Calculated properties

According to HSE06 hybrid DFT, an O vacancy near the interface of amorphous Al2O3 on amorphous In3GaZn2O8 (2.3 Å into the amorphous In3GaZn2O8 from interface 1, at a site bonded to 2 Ga + 1 Zn) (remark: one site in one model; one charge is only metastable; includes a wider rearrangement of the stack; not converged with the cell's size; a lower structure may be missing; this method missed its lab check) has a transition level above valence band of amorphous In3GaZn2O8 (+2/+1) of 3.58 eV, a transition level below conduction band of amorphous In3GaZn2O8 (+2/+1) of -1.31 eV, a transition level above valence band of amorphous Al2O3 (+2/+1) of 3.42 eV and a transition level below conduction band of amorphous Al2O3 (+2/+1) of 2.02 eV.